DFT results

ferroelectric LiNbO₃, Re at the Nb position, substitution level 1/8 by DSH → calculated ε(lowest unoccupied) − ε(highest occupied) 2.236 eV, net magnetic moment of the simulation cell (spin only) 2 Bohr magnetons, max. atomic spin moment m_s 1.121 Bohr magnetons
Mo₅Ge₃ in C2/c, Pb at the Mo position (6-fold site), substitution level 1/20 by BEEF-vdW → density of states within about 0.4 eV of the Fermi energy 0.767 states/eV per atom
Sc₂HfB₆ in P6/mmm, neutral B vacancy, 27-atom supercell, referenced to the pure elements by HSE06 (remark: doubtful: it includes the strain energy of another functional's geometry) → E_form 4.1 eV
Mg₂Zn₄Se₅Te in Cm by r2SCAN → a-axis lattice constant 21.43 Å, length of lattice vector b 4.130 Å, c 7.140 Å, volumetric mass density 4.636 g cm⁻³, mean NN distance 2.495 Å, cell angle beta (conventional cell) 109.3 °
Ag₂PO₄ in Fddd by r2SCAN → density of states within about 0.4 eV of the Fermi energy 0.334 states/eV per atom
(112̄0) YInSn surface in P3m1, t_film = 11.4 Å by HSE06 → calculated band-gap energy 0.0 eV
(100) BaRu₂O₆ surface in Pbam, t_film = 12.0 Å by r2SCAN → density of states within about 0.2 eV of the Fermi energy 0.554 states/eV per atom
(100) perovskite CdSnO₃ surface, t_film = 11.2 Å by r2SCAN → ionisation energy 6.7 eV